First-principles data

[PBEsol] ScInAlN3 (P3m1): calculated E_g^dir = 2.192 eV
[PBEsol] cuprostibite (dicopper antimonide), iron on the copper site (Fe(Cu)) (12-fold site), 1 out of 16: density of electronic states g(E) within roughly 0.4 eV on either side of the Fermi level = 0.368 states/eV per atom, spin polarisation near the Fermi level = -14.79 %, highest spin moment of any atom = 1.866 μ_B
[r2SCAN+D3(BJ)-ATM] Hf3Zr2S9Se (Cm, #8), phosphorus on the sulfur site (P(S)) (site 4 of 9), 1 out of 18 (remark: doubtful: it includes the strain energy of another functional's geometry): substitution energy E_sub = 2.90 eV
[PBE] TaNbN2 (11-20) (P-6m2, #187), 7.4 Å slab: work function Φ = 4.26 eV
[PBE+D3] InGaSeTe (R3m), sheet, 3 layers (remark: doubtful): IP = 4.45 eV
[PBEsol] TaNbRu6 (P4/mmm, #123), neutral niobium antisite on the tantalum site (Nb(Ta)), 32-atom supercell: avg. 1NN radial relaxation around the defect (+ outward, − inward) = 0.000 angstrom, maximum host-atom displacement = 0.001 angstrom
[PBEsol] CsKSe (110) (F-43m, #216), 11.3 Å slab: calculated E_g = 1.71 eV
[PBE] SnBi, thin (001)-oriented layer, about 10 Å thick, with aluminum in place of the outermost tin (remark: doubtful): density of electronic states g(E) within roughly 0.2 eV on either side of the Fermi level = 0.555 states/eV per atom
[PBEsol] TaVN2 (100) (Imm2, #44), 4.3 Å slab: work function Φ = 3.71 eV
[EAM (force field)] alpha-tantalum (001), 10.0 Å slab: surface energy γ = 2.28 J/m^2 [experiment: Ta (bcc, Im-3m): mean surface energy 2.9 J/m² (best value, extrapolated to 0 K)]
[HSE06@PBE] beta-lead fluoride (111), 10.2 Å slab: calculated E_g^dir = 5.674 eV [experiment: bulk PbF2 (CaF2 type, Fm-3m): band gap 5.0 eV (approximate)]
[rev-vdW-DF2] GeBiSbTe4 (R3m): formation energy = -0.14 eV atom⁻¹
[PBE] D03 triiron aluminide, molybdenum on the iron site (Mo(Fe)) (next to 8 Fe), 1 out of 24 (remark: doubtful): density of electronic states g(E) within roughly 0.4 eV on either side of the Fermi level = 0.982 states/eV per atom, spin polarisation near the Fermi level = -26.24 %, total spin moment per cell = 41.41 μ_B, highest spin moment of any atom = 2.423 μ_B
[PBE] InGa2Al3P2N4 (Cm, #8) (remark: doubtful: it includes the strain energy of another functional's geometry): formation energy = -0.44 eV atom⁻¹
[r2SCAN+D3(BJ)] Bi2Sb4Se6Te3 (C2/m), sheet, 1 layer: average nearest-neighbour interatomic distance = 2.862 angstrom, separation of the outermost nuclei along the surface normal = 7.276 angstrom, length of lattice vector a = 4.131 angstrom, lattice parameter b = 21.51 angstrom
[LDA] NaLiNb2O6 (R3, #146): mean atomic volume = 11.0 Å³ per atom